Simulation summary

Calculations on the 6-cation-layer free-standing (10$\bar{1}$0) slab of hexagonal wurtzite ZnO (P63mc) (uncovered surfaces, 2×1 periodic cell) with r2SCAN+rVV10 (remark: not checked against measurements) yield a surface excess stress parallel to the cell edge of length 6.46 Å (positive values indicate tension) of -1.52 N/m, a τ$_⊥$ (surface stress normal to the 6.46 Å cell edge, tension positive) of -1.23 N/m and an absolute value of the shear surface stress τ$_{xy}$ with x parallel to the 6.46 Å lattice vector of 0.00 N/m.